the reaction Ru(EtCp)(dmpd)* + H* → Ru(dmpd)* + EtCpH* on Ru(0001), EtCpH: 1-ethylcyclopentadiene, dmpd: 2,4-dimethylpentadienyl
functional: rev-vdW-DF2
remark: this method puts whole depositions too far uphill; an adsorbed state has a lower form, perhaps behind a barrier
reaction energy relative to isolated adsorbed species, without coadsorbate interactions: -1.75 eV

MoO₂I₂* + Al* → MoO₂I* + AlI* step on the (321) surface of Mo
functional: optB88-vdW//rev-vdW-DF2
remark: this method puts whole depositions too far uphill
reaction energy relative to isolated adsorbed species, without coadsorbate interactions: 0.15 eV